formula & symmetry & case & functional & result \\
\hline
Lu-doped monoclinic HfO$_{2}$ (P21/c) with Lu on 12.5% of cation sites and charge-compensating vacancies on 3.12% of O sites & - & zero stress, one Hf$_{28}$Lu$_{4}$O$_{62}$ special quasirandom structure (SQS) & r2SCAN+rVV10 & crystal density 9.959 g/cm^3; effective polar vibrational mode frequency 343 cm-1 \\
cubic trivanadium silicide & Pm$\bar{3}$n & randomly distributed V vacancies, 6.2 defects per 100 lattice sites, i.e. 8% of the V sublattice & DFT (PBEsol) & crystal density 5.68 g/cm^3; volume dilatation referred to a perfect lattice of as many sites (uncertain by no less than 0.5 percentage points) -2.0 % \\